- amorphous HfO2 surface with an OH density of 6.7 nm⁻², reaction [C4H9S]* + HfCp2Cl2 → Cl* + [C4H9S]Hf(C5H5)2Cl (HfCp2Cl2 = dichlorobis(cyclopentadienyl)hafnium) at a full inhibitor layer of butanethiol (bound by BuSH + OH* → C4H9S* + H2O; 3.3 per nm²), 1.19 nm² cell: r2SCAN+rVV10 (remark: not checked against measurements; an unconfirmed saddle; one patch of a glass that a learned potential made) transition-state energy (relative to the separated reactants) 0.04 eV, activation barrier (from the adsorbed state) 0.87 eV
- bare Mo(110) slab, N atom (bonded to H and 2 Si, and to Mo of the surface) of intact adsorbed SiMe3(NHSiMe3), coverage 0.89 per nm²: PBEsol ΔSCF on r2SCAN+rVV10 geometries (remark: not checked against measurements) core-level N 1s binding-energy shift (relative to N bonded to H and 2 Si in gaseous SiMe3(NHSiMe3), after adding the adsorbate-free surface's work function) 0.05 eV
- CH2NH2(ads) → CHNH2(ads) + H(ads) on Si-terminated NbSi2(10-12): optB88-vdW//rev-vdW-DF2 (remark: the same calculation in rev-vdW-DF2 missed its lab check; the surface itself rearranges) activation barrier from the adsorbed reactant 1.15 eV
- pyridine adsorbed on amorphous Al2O3 with 7.2 F per nm², coverage 0.90 per nm², intact: rev-vdW-DF2//r2SCAN+rVV10 (remark: not checked against measurements; one small patch, and a learned potential made the glass; the surface is metastable, as it has a lower form) adsorption energy (negative if bound) -1.95 eV
- Si(OSiH3)2F–OSiH3 + H2O (aqueous Si–O cleavage, SiO2 cluster model), 3 further explicit waters, in pure water, associative path: r2SCAN-D4/SMD//B3LYP-D4 (remark: this method missed its lab check) Gibbs energy of the fourth transition state relative to the separated reactants (Si-O breaks, 25 °C) 52.1 kJ/mol, Gibbs energy of the product complex relative to the separated reactants (25 °C) 23.5 kJ/mol
- a-Al2O3/ML-WSe2, Al atom (bonded to 6 O at 1.84 to 2.04 Å; 6.1 Å into the amorphous Al2O3 from the interface) in a stack: PBEsol ΔSCF on HSE06+D3(BJ) geometries (remark: atoms' shifts narrowly missed their lab check; one small model of the interface; the frozen core made Al's shifts 12% off in test molecules) core-level Al 2p binding-energy shift (relative to the mean line inside the amorphous Al2O3) -0.29 eV, initial-state part of the Al 2p shift (relative to the mean line inside the amorphous Al2O3) -0.26 eV, final-state (screening) part of the Al 2p shift (relative to the mean line inside the amorphous Al2O3) -0.03 eV
- zinc monoselenide, substitutional Fe on the Zn site (Fe_Zn), with the pure elements as reservoirs: HSE06 (remark: a hybrid suits this metal reservoir poorly; not checked against measurements) formation energy with Fermi level in mid gap 0.41 eV, most stable charge with Fermi level in mid gap 0.00 e, formation energy with Fermi level at valence band top (charge +1) 0.11 eV, formation energy with Fermi level at valence band top (charge 0) 0.41 eV
- 3C-SiC (F-43m) containing 1.5×10²¹ cm⁻³ of substitutional Sb_Si (3.12% of the Si sublattice), periodic array of neutral dopants, at the undoped r2SCAN lattice, no spin-orbit coupling: LAK on r2SCAN geometries (remark: the same calculation in HSE06 missed its lab check) optical effective mass (undoped host with as many electrons in rigid bands) 0.379 m_e, unscreened plasma energy (undoped host with as many electrons in rigid bands) 2.34 eV
- reaction Ru(C2H5)Cp(CO)2* → Ru(cyclo[CCHCHCHCH])(C2H5)(CO)2* + H* on Ru(10-15): harmonic transition-state theory on optB88-vdW//rev-vdW-DF2 (remark: the same calculation in rev-vdW-DF2 missed its lab check on barriers) log10 of the forward rate constant in s⁻¹ (200 °C) 8.6, log10 of the forward rate constant in s⁻¹ (300 °C) 9.3, log10 of the forward rate constant in s⁻¹ (400 °C) 9.7, log10 of the backward rate constant in s⁻¹ (300 °C, per site at unit coverages) -4.2, log10 of the reaction probability per collision from the gas (300 °C) 0.0
- acetylacetone (enol) adsorbed on amorphous SiO2 with 2.1 OSiMe3 and 2.1 OH per nm², coverage 0.69 per nm², intact: ωB97M-V//r2SCAN+rVV10 (remark: not checked against measurements; one small patch, and a learned potential made the glass; the surface is metastable, as it has a lower form; at best metastable, as a reacted form is lower in r2SCAN+rVV10) adsorption energy (negative if bound) -0.78 eV
- TaC(100) (clean surface), surface C atom (bonded to 5 Ta; level with the surface's top heavy atom; one of 13 alike): RPBE ΔSCF on r2SCAN+rVV10 geometries (remark: its lab check passed, but had no case like this) core-level C 1s binding energy (from the Fermi level, calibrated to one measured line) 282.91 eV, core-level C 1s binding-energy shift (relative to the substrate's own line) -0.30 eV
- the gas-phase abstraction Ir(acac)(cod) + OH → Ir(cyclo[CH2CH2CHCHCH2CHCHCH])(acac) + H2O, acac: acetylacetonate, cod: 1,5-cyclooctadiene: ωB97X-D3(BJ) Hirshfeld charge on the Ir in the first product 0.20 e, O-H distance (new bond in the second product) 0.96 Å, O-H Mayer bond order (new bond in the second product) 1.00, Hirshfeld charge on the O in the second product -0.33 e
- gas-phase reaction Nb(OEt)5 + HF → NbF(OEt)4 + EtOH: PBE0-D3(BJ) (remark: not checked against measurements; the reactants first form a complex; a lower saddle may have been missed; the barrier from the reactants' complex may be much higher) activation enthalpy at 298 K (one step, from separated reactants) -34.4 kJ/mol, activation entropy at 298 K and 1 bar (one step, from separated reactants) -159 J/(mol K)
- Si (Fd-3m), interstitial Cu at the Lomer edge dislocation, Burgers vector 1/2⟨110⟩, line along ⟨110⟩, glide plane (001), core structure: 5/7 ring, one defect per 15.4 Å of line: r2SCAN (remark: not checked against measurements; the crystal between the cell's cores is strongly sheared) transition level above the bulk valence band (+1/0, at the core) 0.40 eV, transition level above the bulk valence band (0/-1, at the core) 0.49 eV, transition level above the bulk valence band (+1/0, in the bulk) 0.66 eV
- the gas-phase reaction CH3CH(CH3)CHC(CH3)CH3 → CH3C(CH3)CHC(CH3)CH3 + H: rev-vdW-DF2//PBE0-D3(BJ) (remark: not checked against measurements) reaction enthalpy at 298 K 340.9 kJ/mol
- TiN(111), with a full layer of O in the places of the next N, and H on one O in three, reaction O-H* + Mo(cht)(CO)3 → O-Mo(CO)3(cht·H)* (Mo(cht)(CO)3 = tricarbonyl(cycloheptatriene)molybdenum), 0.93 nm² cell, gas at 10 Pa: transition-state theory on rev-vdW-DF2//r2SCAN+rVV10 (remark: this method missed its lab check on sticking probabilities; a higher saddle may lie on the way; a lower path may exist; a structure isn't fully relaxed; crowded by its periodic images; the product can fall back, so it assumes a further step that takes 1 s; with estimated vibrations) log10 of the net rate per site in s⁻¹, ignoring competing reactions (150 °C) -9.0, log10 of the net rate per site in s⁻¹, ignoring competing reactions (250 °C) -9.9, log10 of the net rate per site in s⁻¹, ignoring competing reactions (350 °C) -10.6, log10 of the net rate per site in s⁻¹, ignoring competing reactions (450 °C) -11.1
- ZnInGaO4 (R3m), Li on In's site, ordered model, charge -2, no free-carrier scattering, 1e20 defects/cm³: PBEsol (partly with r2SCAN force constants) + T-matrix and Boltzmann transport (remark: the same calculation in r2SCAN missed its lab check on dopants that give free carriers; the real, disordered material conducts heat much less well; rough, as an atom is too loosely held to be harmonic) mean phonon-defect scattering rate from the mass change alone (0.5 THz) 0.014 ns⁻¹, mean phonon-defect scattering rate from the mass change alone (1 THz) 0.20 ns⁻¹, mean phonon-defect scattering rate from the mass change alone (1.5 THz) 1.0 ns⁻¹, mean phonon-defect scattering rate from the mass change alone (2 THz) 1.9 ns⁻¹, mean phonon-defect scattering rate from the mass change alone (3 THz) 12 ns⁻¹, mean phonon-defect scattering rate from the mass change alone (4 THz) 31 ns⁻¹
- CHNH2 on Co(0001): r2SCAN+rVV10//rev-vdW-DF2 (remark: the same calculation in rev-vdW-DF2 missed its lab check) formation energy (against CH4(g), NH3(g) and H2(g)) 1.30 eV
- isolated Ni⁰–Zn⁰ atom pair, lowest electronic state found: scalar-relativistic r2SCAN highest occupied orbital energy (2 Å apart) -4.41 eV, highest occupied orbital energy (2.2 Å apart) -4.25 eV
- HfO2:Lu,Ta (3.12 and 3.12 cat%, respectively) in the monoclinic P21/c phase, stress-free, one quasi-random Hf30LuTaO64 cell: r2SCAN (remark: not checked against measurements) mean optical permittivity 4.57
- gas-phase reaction AlH3(NHMe2) → AlH3 + HNMe2: a collision-limit estimate on ωB97M-V//PBE0-D3(BJ) (remark: not checked against measurements) log10 of an upper bound on the high-pressure rate constant in s⁻¹ (200 °C) 2.7, log10 of an upper bound on the high-pressure rate constant in s⁻¹ (300 °C) 5.3, log10 of an upper bound on the high-pressure rate constant in s⁻¹ (400 °C) 7.0
- amorphous Si3N4 with 4.3 NH2 and 4.3 NH per 100 Å² of surface, dicarbonyl(cyclopentadienyl)(ethyl)ruthenium adsorbed on a full inhibitor layer of acetylacetone (enol) (bound by Hacac + NH2* → C5H7O2* + NH3; 3.4 per nm²), 1.16 nm² cell, gas at 10 Pa: transition-state theory on rev-vdW-DF2//r2SCAN+rVV10 (remark: not checked against measurements; one patch of a glass that a learned potential made; the slab has a lower form; with estimated vibrations) log10 of the equilibrium fractional coverage by the intact molecule, ignoring reactions (250 °C) -9.2
- gas-phase reaction Mo(CO)5 + B(OH)(OSiH3)2 → MoH(OB(OSiH3)2)(CO)5, second reactant: a molecular model of boron's hydroxyl; surface modeled: silica: PW6B95-D3(BJ)//ωB97X-D3(BJ) (remark: not checked against measurements) activation enthalpy at 298 K (from separated reactants, singlet path) 86.8 kJ/mol
- one S atom replacing one Al atom 4.0 Å under the Al-terminated (110) face of Al3Ti: BEEF-vdW on rescaled rev-vdW-DF2 geometries (remark: the same calculation in rev-vdW-DF2 missed its lab check on pure metals) substitution energy (S taken from gaseous H2S minus H2, Al returned to solid Al) -0.21 eV
- Co⁻ production from gas-phase CoI by electron attachment with I atom loss: ωB97M-V//ωB97X-D3(BJ) (remark: not checked against measurements; includes a large, rough spin-orbit shift) thermochemical threshold energy at 0 K 1.93 eV
- the gas-phase abstraction NiCl2 + H → NiCl + HCl: transition-state theory with Eckart tunneling on ωB97M-V//ωB97X-D3(BJ) (remark: not checked against measurements; in ωB97M-V at 300 °C it's limited by collisions, so only an upper bound; overstated, as the saddle lies below the reactants) log10 of the reaction probability per collision (100 °C, high-pressure limit) 0.0, log10 of the reaction probability per collision (200 °C, high-pressure limit) 0.0, log10 of the reaction probability per collision (300 °C, high-pressure limit) 0.0, log10 of the reaction probability per collision (400 °C, high-pressure limit) 0.0
- tetragonal Pt3Al (P4/mbm, no. 127): r2SCAN+rVV10//rev-vdW-DF2 harmonic enthalpy of formation at 298 K -0.725 eV/atom
- gaseous GeCl2(NMe2)2⁺, doublet, cation of: dichlorobis(dimethylamino)germane: ωB97X-D3(BJ) zero-point energy 4.557 eV
- gas-phase dissociation TiCl3(NEtMe) → TiCl3 + NEtMe: PBE0-D3(BJ)//ωB97X-D3(BJ) (remark: not checked against measurements) bond dissociation energy at 0 K 3.00 eV
- atomic Cl adsorbed on Cu(100), with half a layer of Cl in fourfold hollows (c(2×2)), coverage 0.99 per nm²: r2SCAN+rVV10 (remark: not checked against measurements) adsorption energy (negative if bound) -1.71 eV, adsorption energy (against half a free Cl2 molecule) -0.40 eV
- indium gallium oxide (amorphous, 3 In per 1 Ga), O atom (bonded to 2 In and 1 Ga; to 3 In and 1 Ga without the defect; 2.97 Å from the defect) at interstitial H (charge -1; as H on metal; nearest metals In at 1.8 Å, In at 2.0 Å, Ga at 3.3 Å, Ga at 3.4 Å and Ga at 3.5 Å): r2SCAN (remark: such values missed their lab check; a learned potential made the glass; usually not the lowest form at this charge; includes a lasting rearrangement of the glass; the sign means little, as η is near 1) quadrupole coupling C_Q of ¹⁷O 3.94 MHz, field-gradient asymmetry η 0.92
- carbon-depositing step CCC* → C2* + C* on the (111) face of iridium: optB88-vdW//rev-vdW-DF2 (remark: the same calculation in rev-vdW-DF2 missed its lab check) activation barrier from the adsorbed reactant 1.04 eV